Computed values

r2SCAN on r2SCAN+rVV10 geometries gives a Sn atom (in C4H13N2OSn; bonded to O and 2 N, and to 2 O of the surface) of the adsorbed product of the step O-Sn(NMe2)3* + H2O → O-Sn(NMe2)2(OH)* + HNMe2 (earlier: Sn(NMe2)4 binds at O-H and loses NMe2 as HNMe2) on bixbyite (Ia-3) In2O3 with a hydroxylated (111) face carrying bridging OH at an areal density of 3.4 nm⁻² (at a coverage of 0.56/nm²) (remark: the product may have lower forms) a Bader charge on Sn in the ground state of 2.28 e, a final-state partial charge on Sn from Bader analysis, including the charge of the core hole of 2.52 e and an adsorbate's uptake of Bader electrons in response to core ionisation (overstates the charge transfer) of 0.35.

r2SCAN gives one excess Sn atom in TiSi in Pnma, No. 62 (Si-site kick-out, with the displaced Si kept in the cell) a Bader charge on Sn of -0.90 e, an atomic magnetic moment of tin of 0 Bohr magnetons, an Ω_rel of 28.3 Å^3, a d_min(Sn-Si) of 2.55 Å and a d_min(Sn-Ti) of 2.64 Å.

r2SCAN on r2SCAN+rVV10 geometries gives a Sn atom (bonded to 4 W of the surface) of reacted SnCl4 (split into Sn (on W) and 4 × Cl (on W)) on bare W(110) surface (at a coverage of 0.88/nm²) (remark: other products may be lower) a Bader charge on Sn in the ground state of 0.02 e, a final-state partial charge on Sn from Bader analysis, including the charge of the core hole of -0.25 e and an adsorbate's uptake of Bader electrons in response to core ionisation (overstates the charge transfer) of 1.26.

r2SCAN predicts that tin diffusing interstitially in TiN in Fm-3m, No. 225 has a Bader charge on Sn at the saddle point of 1.21 e, a transition-state tin magnetic moment of 0 Bohr magnetons, a defect relaxation volume in the saddle-point configuration of 33.1 Å^3, a shortest Sn-N interatomic distance at the saddle point of 2.00 Å and a shortest Sn-Ti interatomic distance at the saddle point of 2.30 Å.

r2SCAN gives Mg on Ga's site next to Sn on Ga's site in β-Ga2O3 in C2/m (charge 0, on the Ga site with 6 O at 1.94 to 2.07 Å, atom: Sn with 6 O at 1.99 to 2.12 Å, part of the defect) a ground-state Bader charge of Sn of 2.55 e.